Simulation summary

| compound | symmetry | case | functional | remark | surface energy [J/m^2] |
|---|---|---|---|---|---|
| Cs₂OsO₂F₄(010) | C2/m | slab thickness = 6.3 Å | GGA-PBEsol | - | 0.3 |
| HfTi2SiO8 | Cmm2 | (100) surface, 9.6 Å film | LDA | doubtful: it includes the strain energy of another functional's geometry | 1.2 |
| Sr₅AgZn₄(110) | P4/mmm | slab thickness = 10.7 Å | N12 | doubtful: it includes the strain energy of another functional's geometry | 0.6 |
| Ni₃Te₂Se₄(110) | C2/m | slab thickness = 3.6 Å | HSE | doubtful: it includes the strain energy of another functional's geometry | 0.3 |
| Rb₂LiAlH₆(110) | Fm-3m | slab thickness = 11.3 Å | GGA-PBEsol | - | 0.4 |
| CaAu₂Si₂(100) | I4/mmm | slab thickness = 12.9 Å | GGA-PBEsol | - | 1.0 |
| NbNi3 | Pmmn | (001) surface, 4.5 Å film | r²SCAN | - | 2.7 |
| CuBiO₂(010) | C2/m | slab thickness = 7.2 Å | AM05 | doubtful: it includes the strain energy of another functional's geometry | 0.4 |
| TiCu₄(100) | I4/m | slab thickness = 11.6 Å | HSE | doubtful: it includes the strain energy of another functional's geometry | 2.2 |
| TaSn2 | P6222 | (11-20) surface, 11.6 Å film | OFR2 | doubtful: it includes the strain energy of another functional's geometry | 1.2 |
| Mn₃Ga₄(10-11) | R-3m | slab thickness = 3.5 Å | PET-OMat-S (machine-learned potential) | - | 1.3 |
| PbSn₄Se₅(100) | C2/m | slab thickness = 18.3 Å | r²SCAN | doubtful: the cells may differ in a second way, such as a distortion that only some of them made, so their differences needn't come from the stated change | 0.2 |